First-principles data

* Chevrel-phase YMo6S8: r²SCAN magnetic moment per atom 0.00 Bohr magnetons per atom
* CaNi4B4 (P4_2/n): r²SCAN magnetic moment per atom 0.00 Bohr magnetons per atom
* KBa3Zn3Al2Si18 (P23): r²SCAN magnetic moment per atom 0.00 Bohr magnetons per atom
* Zn(NH2)F (P212121): HSE06 magnetic moment per atom 0.00 Bohr magnetons per atom
* Na6VO4(O2)2 (P21/m): r²SCAN (remark: the magnetic order is undecided) magnetic moment per atom 0.07 Bohr magnetons per atom
* TiW2B4 (P4_2/mmc): r²SCAN magnetic moment per atom 0.00 Bohr magnetons per atom
* Fe2TiO5 (Cmc2_1): r2SCAN+U magnetic moment per atom 0.00 Bohr magnetons per atom
* Tl3InTiGeO10 (Pmn2_1): HSE06 magnetic moment per atom 0.00 Bohr magnetons per atom
* Ba4Sr4CaCd3Mo4O24 (P-1): r²SCAN magnetic moment per atom 0.00 Bohr magnetons per atom
* TbCoO3 (Pnma): r2SCAN+U (remark: 4f moments left out) magnetic moment per atom 0.00 Bohr magnetons per atom
* Mg9Be (Pmmn): r²SCAN magnetic moment per atom 0.00 Bohr magnetons per atom
* CaHf2SnS6 (P2_1/m): r2SCAN+rVV10 magnetic moment per atom 0.00 Bohr magnetons per atom
* KB3C2N2 (P-6): r2SCAN+rVV10 magnetic moment per atom 0.00 Bohr magnetons per atom
* BaNi9Al10 (P3m1): r²SCAN magnetic moment per atom 0.00 Bohr magnetons per atom
* Mo4Ni6AlSi (R-3m): r²SCAN (remark: the magnetic order is undecided) magnetic moment per atom 0.19 Bohr magnetons per atom
* KZn5V5O17(SO4) (P1): r2SCANh magnetic moment per atom 0.00 Bohr magnetons per atom
* Sn3Te2Se (P-3m1): r2SCAN+rVV10 magnetic moment per atom 0.00 Bohr magnetons per atom
* Cu2B2O5 (C2/m): r2SCAN+U+rVV10 magnetic moment per atom 0.00 Bohr magnetons per atom
* RbVO2 (R-3m): r²SCAN magnetic moment per atom 0.00 Bohr magnetons per atom
* Nb2N3 (Pnma): LDA magnetic moment per atom 0.00 Bohr magnetons per atom
* CuB2O4 (P21/c): r²SCAN magnetic moment per atom 0.00 Bohr magnetons per atom
* LaCu3 (Pmma): r2SCAN+rVV10 magnetic moment per atom 0.00 Bohr magnetons per atom
* NiV2MoO9 (C2/m): r2SCAN+U+rVV10 (remark: the magnetic order is undecided) magnetic moment per atom 0.15 Bohr magnetons per atom
* CdIn2SnN4 (I-4): r2SCAN+rVV10 magnetic moment per atom 0.00 Bohr magnetons per atom
* Sr2PdO3 (Pmm2): r2SCAN+rVV10 magnetic moment per atom 0.00 Bohr magnetons per atom
* Pd2TlPb3 (Fmm2): r²SCAN magnetic moment per atom 0.00 Bohr magnetons per atom
* KTl3Cr2V2F12 (P-4m2): r²SCAN magnetic moment per atom 0.00 Bohr magnetons per atom
* Na2AlF5 (Cmcm): r²SCAN magnetic moment per atom 0.00 Bohr magnetons per atom
* Rh5Cd2SiB2 (Pmmm): r²SCAN magnetic moment per atom 0.00 Bohr magnetons per atom
* KSr3N8 (P4/nmm): r2SCAN+rVV10 magnetic moment per atom 0.00 Bohr magnetons per atom
* HfTaFeCoAs2 (Pmn21): r²SCAN magnetic moment per atom 0.00 Bohr magnetons per atom
* NaY2ScAl2Hf2O12 (I-42d): r²SCAN magnetic moment per atom 0.00 Bohr magnetons per atom